Formula	Space group	Functional	Remark	Formation energy [eV per atom]	experimental value
orthorhombic PtAu	No. 74	PBE	doubtful: it includes the strain energy of another functional's geometry	0.07	-
Li5AgTe3	P-62m	r2SCAN	-	-0.78	-
trigonal GeSSe	No. 156	LDA	-	-0.24	-
orthorhombic CaFeOS	No. 63	PBE	-	-1.47	-
tetragonal TaNb2Ru9	No. 123	PET-MAD-S 1.6 (machine-learned potential)	-	-0.16	-
monoclinic Ge2Bi2S5	No. 8	r2SCAN	-	-0.28	-
tetragonal GeWO5	No. 107	r2SCAN	-	-1.85	-
Mg2SnSiO6	Cm	PBEsol	-	-2.40	-
CdMnTe2	C2/m	LDA	doubtful: it includes the strain energy of another functional's geometry	-0.07	-
B1 sodium fluoride	-	r2SCAN	doubtful: it includes the strain energy of another functional's geometry	-2.93	formation enthalpy -571 kJ/mol (298 K)
monoclinic CdMn5Te6	No. 12	MACE-MPA-0 (machine-learned potential)	doubtful: it relaxed to a cell whose proportions differ from the given one's by over 8%	-0.16	-
monoclinic PbZn3Se2Te2	No. 6	SevenNet-l3i5 (machine-learned potential)	-	-0.49	-